- non-crystalline In–Ga–Zn oxide with [In]:[Ga]:[Zn] = 1:4:1, Ga atom (bonded to 4 O; 3.40 Å from the defect) at interstitial H (charge -1; as H on metal; nearest metals Zn at 1.7 Å, In at 1.8 Å, Ga at 2.8 Å, Ga at 2.9 Å and Ga at 3.4 Å): HSE06 on r²SCAN geometries (remark: such values missed their lab check; a learned potential made the glass; usually not the lowest form at this charge) nuclear quadrupole coupling constant C_Q of ⁷¹Ga 15.3 MHz